Computed values

amorphous SiO2 with a surface OH density of 4.1 nm⁻², band of the Si-O stretch of OH bonded to Si (mixed with the bend of OH bonded to Si; motion of the slab's own bonds; the higher in wavenumber of 2 such; one mode per cell) at the reacting site after the step O-H* + SiH3(NiPr2) → O-SiH3* + HNiPr2, supercell cross-section 1.5 nm²
functional: rev-vdW-DF2
remark: not checked against measurements; one small patch, and a learned potential made the glass; the product may have lower forms
out-of-plane IR intensity per cell: 3.3 km/mol

clean 2×1-reconstructed Si(001) surface, band of the bend of SiH bonded to Ge and two Si (2 modes per cell) at the reacting site after the step Si2H6(g) → Si2H5* + H* (at the two atoms of one dimer (bare Si and bare Ge)), supercell cross-section 2.4 nm²
functional: r2SCAN+rVV10
remark: not checked against measurements; this method's intensities are noisy on Si and Ge, and weak ones by twofold or more; the product may have lower forms
out-of-plane IR intensity per cell: 0.0 km/mol